formula, symmetry, case, method, remark, result
CuRuY, "C2/m, No. 12", "Y-site Ca, 1 in every 12 substituted", BEEF-vdW, doubtful: it includes the strain energy of another functional's geometry, substitution energy E_sub 0.7 eV
Sn2Pd4La(001) surface, "P4_2/mnm, No. 136", 4.2-Å-thick slab, DFT (PBEsol), -, surface energy per unit area 1.2 J/m²
CdCaI4, "C2/m, No. 12", "sheet, layer count 2", r2SCAN+D3(BJ)+SOC, -, ionisation energy 6.6 eV
CrLaAs2, "R-3m, No. 166", -, DFT (r2SCAN), -, magnetic moment 0.7 Bohr magnetons per atom
AgGeSeS2, "C2/m, No. 12", "sheet, 1 monolayer", HSE06+D3(BJ), -, workfunction 5.9 eV
ordered SnSe0.25Te0.75, "Cmmm, No. 65", "neutral Se-on-Te antisite defect (site 2 of 2), supercell size: 32 atoms", hybrid DFT (HSE06), -, calculated occupied-unoccupied gap 0.000 eV
Pd5MnAs, "P4/mmm, No. 123", -, LDA (VWN), -, DOS within ~0.4 eV of E_F 0.356 states/eV per atom; electron spin polarization in an energy window around E_F 35.31 %; maximum atom-resolved spin moment 3.916 Bohr magnetons
Al2BAs3, Imm2, "(010) surface, 11.4 Å film", LAK, -, calculated VBM–CBM gap 1.0 eV
Rh4MoZr5(110) surface, "P4/mmm, No. 123", 9.3-Å-thick slab, r2SCAN+SOC, -, surface energy per unit area 1.7 J/m²
Cu4PtTa, "F-43m, No. 216", "Cu-site Ni, 6.25% Ni-doped", r2SCAN-L, "doubtful: the average over energy may be far from the value at the Fermi level itself, and can even change the other way", DOS within ~0.4 eV of E_F 0.464 states/eV per atom
Sn2AgPd, "P-3m1, No. 164", -, hybrid DFT (HSE06), -, calculated VBM–CBM gap 0.0 eV
Al3ZrHf12, "P4/mmm, No. 123", "neutral interstitial C atom, 32-atom simulation cell, with respect to the elemental phases", DFT (PBEsol), -, E_f -1.0 eV